r²SCAN predicts that BaIrGe3 (space group I4mm) has a net magnetic moment μ of 0.00 μB/atom.